Simulation summary

Q: What does GGA-PBE give for the (11-20) surface of α-Zr (P63/mmc) (9.7 Å film)?
A: The density of electronic states g(E) within roughly 0.2 eV on either side of the Fermi level is 1.107 states/eV per atom.

Task: estimate the GGA-PBE result for a (110) slab of HfCoSi (ca. 8 Å thick, in the ordered crystal's own setting, outermost Co sites occupied by Pt).
Answer: density of electronic states g(E) within roughly 0.2 eV on either side of the Fermi level 0.760 states/eV per atom

Q: What does PBE+D3(BJ) give for a sheet of Sc2Bi2As3I3 (C2/m) (1 layer)?
A: The density of electronic states g(E) within roughly 0.2 eV on either side of the Fermi level is 0.134 states/eV per atom.

Q: What does GGA-PBEsol give for Ti2GeSi3(100) surface (C2, monoclinic) (8.5-Å-thick slab)?
A: The density of electronic states g(E) within roughly 0.2 eV on either side of the Fermi level is 0.492 states/eV per atom.

Q: What does GGA-PBEsol give for AuCuIn8 (C222, orthorhombic) (remark: doubtful)?
A: The density of electronic states g(E) within roughly 0.2 eV on either side of the Fermi level is 0.367 states/eV per atom.

Q: What does r²SCAN give for the (11-20) face of cadmium tin arsenide (CdSnAs2) (R-3m, rhombohedral) (8.0-Å-thick slab)?
A: The density of electronic states g(E) within roughly 0.2 eV on either side of the Fermi level is 0.417 states/eV per atom.

Task: estimate the GGA-PBEsol result for Pt2GeSi(010) surface (Pmc21, orthorhombic) (18.0-Å-thick slab) (remark: doubtful).
Answer: density of electronic states g(E) within roughly 0.2 eV on either side of the Fermi level 0.374 states/eV per atom

Task: estimate the r²SCAN result for TiCoNi2Al2 (Amm2, orthorhombic).
Answer: density of electronic states g(E) within roughly 0.2 eV on either side of the Fermi level 0.595 states/eV per atom